Calculations on the reaction Ge2H6(g) + H* → GeH3* + GeH4(g) (exchange with a surface group; the molecule's Ge atom gives one of its own H atoms to the leaving group, and takes the surface's) at a surface Sn atom next to Ge on H-covered Ge(001)-2×1 (2.56 nm² cell) with rev-vdW-DF2//r²SCAN+rVV10 (remark: not checked against measurements; the path's product lies well above the lowest) yield an E_rxn (separated products vs. separated reactants) of 0.53 eV, an E(adsorbed products) − E(separated reactants), before desorption of 0.38 eV and a desorption energy of the gas-phase product of 0.15 eV.
With DFT (PBEsol), we obtain for perovskite (SrTiO3)_8 containing 4 Sr-site Ba and 4 Ti-site Zr (stress-free P1 structure, one SQS configuration, axes of the pseudocubic cell with a ≤ b ≤ c) (remark: not checked against measurements; omits the quantum motion that keeps real SrTiO3 non-polar; includes local shifts around the defects) an average a-axis polar displacement of titanium atoms of 0.066 Å, a mean Ti polar displacement ⟨ub⟩ of 0.072 Å and an average c-axis polar displacement of titanium atoms of 0.124 Å.
Calculations on the band of the Ge-H stretch of GeH bonded to Ge and two Si (one mode per cell) at the reacting site after the step SiH2* → SiH* + H* (bridging neighbouring atoms of two dimers in one row (Ge and Ge)) on Si(001)-2×1 with the top layer replaced by Ge, clean elsewhere (cell area 2.4 nm²) with r²SCAN+rVV10 (remark: the product may have lower forms) yield an avg. bond length (stretching bonds) of 1.541 Å and an axial component of the bond's Cartesian interatomic force constant of 15.0 eV/Å².
Calculations on IrF6* → IrF5* + F* on Ir(211) precovered with 6.4 CH3/nm² (surface cell area 1.09 nm²) with rev-vdW-DF2 yield a length of the breaking Ir-F bond in the transition state of 2.43 Å, a transition-state imaginary-mode wavenumber with immobile slab atoms, sign dropped of 133 cm-1, a net adsorbate charge at the transition state from Bader analysis of -1.59 e and a ZPE correction to the forward barrier of -0.02 eV.
Calculations on the band of the bend of OH bonded to Ga (one mode per cell) at the reacting site after the step O-SiH2(NEt2)* + H2O → O-SiH2(OH)* + HNEt2 (earlier: SiH2(NEt2)2 binds at O-H and loses NEt2 as HNEt2) on a-InGaZnO4 with 6.9 surface OH sites per nm² (cell area 1.2 nm²) with r²SCAN+rVV10 (remark: not checked against measurements; one small patch, and a learned potential made the glass; the product may have lower forms) yield a surface-normal component of the infrared intensity per cell of 11 km/mol.
With DFT (PBEsol), we obtain for Co [#194] (under uniaxial strain perpendicular to (11-20), in-plane lattice parameters fixed) (remark: past the first instability in PBEsol) an interatomic distance for the most elongated Co–Co neighbor pair under 12% tensile strain of 2.752 Å, an interatomic distance for the most elongated Co–Co neighbor pair under 15% tensile strain of 2.826 Å, an interatomic distance for the most elongated Co–Co neighbor pair under 18% tensile strain of 2.900 Å, an interatomic distance for the most elongated Co–Co neighbor pair under 21% tensile strain of 2.973 Å, an interatomic distance for the most elongated Co–Co neighbor pair under 24% tensile strain of 3.047 Å and an interatomic distance for the most elongated Co–Co neighbor pair under 27% tensile strain of 3.121 Å.
Calculations on the aqueous reaction HOCl + SiH(OH)2(SiH3) → HCl + Si(OH)3(SiH3) (undissociated molecules at 1 mol/L in pure water, no explicit solvent) with PBE0-D3(BJ)/SMD//B3LYP-D4 (remark: checked against only a few measurements) yield a ΔG_rxn at 25 °C of -359.1 kJ/mol.
With r²SCAN-D4//ωB97X-D3(BJ), we obtain for the gas-phase silylation Cu(dmap)2 + Si2H6 → Cu(SiH3)(dmap) + SiH3OCH(CH2N(CH3)2)(CH3) (dmap: 1-dimethylamino-2-propoxide) (remark: not checked against measurements) a molar reaction enthalpy ΔrH at T = 298 K of 24.5 kJ/mol.
Calculations on a short-circuited Mo(110)/HfO2(001)/Mo(110) capacitor with a polar Pca2_1 film (8 cation planes thick, bcc Mo strained to fit the film, abrupt single-domain model, polarization counted from cubic fluorite, with 1/2 O added for each outermost cation at its top interface, at the bottom electrode) with LDA on r²SCAN+rVV10 geometries (remark: the same calculation in r2SCAN+rVV10 missed its lab check; includes any change in the interface's bonding) yield an electron barrier with polarization pointing away from the electrode minus that with it pointing toward the electrode of -0.51 eV.
With hybrid DFT (HSE06), we obtain for La on Al's site next to a vacancy of O in alpha-Al2O3 [R-3c] (charge -1, spin 1/2, about C1 symmetry, nucleus: O with 4 Al at 1.85 to 1.97 Å, 3.62 Å from the atom with the most spin) an a_iso(¹⁷O) of -47.6 MHz, a uniaxial hyperfine constant b of the oxygen-17 nucleus (A∥ = a + 2b) of -3.76 MHz, a quadrupolar coupling constant χ of oxygen-17 of 1.99 MHz, an asymmetry parameter of the electric-field-gradient (EFG) tensor of 0.66, a net spin within the atom's Voronoi cell of 0.036 electrons and a PAW-sphere s spin population of the atom of 0.005 electrons.
Calculations on a Zn atom (neighbours O at 1.87, 1.96 and 1.96 Å; nearest metal Zn at 2.91 Å; 2.21 Å from the defect) at an O vacancy holding one H (charge 0; as H on metal; the missing O was bonded to 2 Ga and 2 Zn; nearest metals Ga at 1.7 Å, Ga at 1.9 Å, Zn at 2.2 Å, Zn at 2.4 Å and Zn at 3.5 Å) in gallium zinc oxide (amorphous, 1 Ga per 1 Zn) with DFT (r2SCAN) (remark: not checked against measurements; a learned potential made the glass; the isotropic part lacks core polarization; this form is never the stable one in HSE06) yield a ⁶⁷Zn Fermi contact coupling constant of 59.0 MHz, a principal ⁶⁷Zn HFCC (smallest in magnitude) of 50.3 MHz, a ⁶⁷Zn HFC tensor principal value of intermediate magnitude of 56.4 MHz and a largest-magnitude principal value of the ⁶⁷Zn hyperfine tensor of 70.3 MHz.
Calculations on the gas-phase reaction Hf(N(CH3)2)3Cp + cyclo[CH2SiH2CH2SiH2] → Hf(CH2SiH2CH2SiH2(cyclo[CHCHCHCHCH]))(N(CH3)2)3 (second reactant: a molecular model of a carbosilane ring of two Si; surface modeled: a low-k organosilicate) with ωB97M-V//ωB97X-D3(BJ) (remark: another of the model's groups binds in the highest saddle, which may lie too low) yield an Eckart tunneling coefficient of the highest-lying transition state at 100 °C of 1, an Eckart tunneling coefficient of the highest-lying transition state at 200 °C of 1, an Eckart tunneling coefficient of the highest-lying transition state at 300 °C of 1 and an Eckart tunneling coefficient of the highest-lying transition state at 400 °C of 1.
Calculations on the P_O defect in cubic Y2O3 [#206] with hybrid DFT (HSE06) (remark: not checked against measurements) yield a most positive stable charge state of 7 e.
With HSE06 on r²SCAN geometries, we obtain for an In atom (bonded to 6 O; 2.37 Å from the defect) at an O vacancy holding one H (charge +1; as H on metal; the missing O was bonded to 4 In; nearest metals In at 2.3 Å, In at 2.4 Å, In at 2.5 Å, In at 2.5 Å and In at 3.0 Å) in In2O3 in the amorphous phase (remark: such values missed their lab check, which had only other elements; a learned potential made the glass; the sign means little, as η is near 1) a ¹¹⁵In quadrupolar coupling constant C_Q of 102 MHz.
With transition-state theory with Eckart tunneling on r²SCAN-D4//ωB97X-D3(BJ), we obtain for the homogeneous gas-phase protolytic reaction between Ta(CH3)2Cl3 and HCl producing Ta(CH3)Cl4 and CH4 (remark: the same calculation in ωB97M-V missed its lab check on rates) a log10 k at 100 °C (high-pressure limit, k in cm³ molecule⁻¹ s⁻¹) of -16.6, a log10 k at 200 °C (high-pressure limit, k in cm³ molecule⁻¹ s⁻¹) of -15.9, a log10 k at 300 °C (high-pressure limit, k in cm³ molecule⁻¹ s⁻¹) of -15.5 and a log10 k at 400 °C (high-pressure limit, k in cm³ molecule⁻¹ s⁻¹) of -15.1.
With hybrid DFT (HSE06), we obtain for Ca on Mo's site in 3R-MoS2 [R3m] (with the pure elements as reservoirs) (remark: a hybrid suits this metal reservoir poorly; not checked against measurements) a defect formation enthalpy with the Fermi energy at midgap of 2.96 eV, an equilibrium charge state for a mid-gap Fermi level of -2 e, a defect formation energy at the valence band maximum (q = 0) of 3.56 eV, a defect formation energy at the valence band maximum (q = -1) of 3.61 eV, a defect formation energy at the valence band maximum (q = -2) of 4.25 eV and a defect formation energy at the valence band maximum (q = -3) of 5.54 eV.
Calculations on a Ga atom (bonded to 4 O at 1.83 to 1.87 Å) in indium gallium oxide (amorphous, 3 In per 1 Ga) (pristine, quenched model 6) with r²SCAN with semicore states (remark: such values missed their lab check; a learned potential made the glass) yield a ⁷¹Ga quadrupole coupling constant (C_Q) of -15.8 MHz.
Calculations on the H_i defect in CdTe (chemical potentials referenced to the elemental phases) with hybrid DFT (HSE06) (remark: not checked against measurements) yield a defect formation enthalpy with the Fermi energy at midgap of 1.11 eV, an equilibrium charge state for a mid-gap Fermi level of 1 e, a defect formation energy at the valence band maximum (q = +1) of 0.32 eV and a defect formation energy at the valence band maximum (q = -1) of 2.91 eV.
Calculations on a Ge monovacancy near the interface between GeO2 and Ge(001) (0.1 Å deep in the a-GeO2 layer measured from interface 2, bonded to 1 Ge and 3 O) with hybrid DFT (HSE06) (remark: one site in one model; the defect moves or rebonds away from this site; includes a wider rearrangement of the stack; this method missed its lab check) yield a Hubbard U of the defect level, U_eff, with q = -1 as the middle charge state of -1.72 eV.
Calculations on P42/nmc-phase HfO2 whose cation sites are 6.25% Nd and whose O sites are 1.56% vacant, the vacancies compensating the dopant (Hf30Nd2O63 SQS supercell, one configuration, matched to the polar phase's (001) plane at -2% biaxial strain, own lowest-energy orientation) with HSE06 on r²SCAN+rVV10 geometries (remark: not checked against measurements; the tetragonal cell is distorted, and is tetragonal only on average; 4f levels left out) yield a highest occupied level relative to that of the polar Pca2_1 film, aligned at the anions of -0.04 eV and a CBM relative to the polar Pca21 film's CBM, anion-aligned of 0.93 eV.
Calculations on CH2CCHC* dissociation to CHCCHC* + H* on the RuAl(110) surface exposing both Al and Ru with r²SCAN+rVV10//rev-vdW-DF2 (remark: the same calculation in rev-vdW-DF2 missed its lab check; the slab's lower magnetic state isn't used) yield an activation barrier relative to the adsorbed reactant of 0.40 eV.
With DFT (PBEsol), we obtain for Pca2₁ HfO2 with 3.12% Be on cation sites, compensated by vacancies on 1.56% of O sites (biaxially strained (+2%) (001) film, single Hf31BeO63 SQS, coherent polarization reversal, O-crossing path through Pbcm (cation planes traversed)) (remark: the same calculation in r2SCAN+rVV10 missed its lab check; real films switch at far lower fields) an intrinsic coercive field from the maximum slope of the switching path, forward of 25.8 MV/cm and an intrinsic switching field from the maximum slope of the energy path, backward of 15.5 MV/cm.
With RPBE on r²SCAN geometries, we obtain for the Ge_Ir defect in IrSi [#62] (remark: not checked against measurements) a solution energy of Ge relative to bulk Ge and bulk Ir of 1.95 eV.
With HSE06-D3(BJ)//r²SCAN+rVV10, we obtain for the reaction Pb* + F* + HNMe2(g) → Pb(NMe2)* + HF(g) at a top Pb atom (originally bonded to 7 F) on β-PbF2(111) slab (1.35 nm² surface cell) (remark: not checked against measurements; may include a rearrangement of the surface) a reaction energy for uptake of the ligand of 1.51 eV.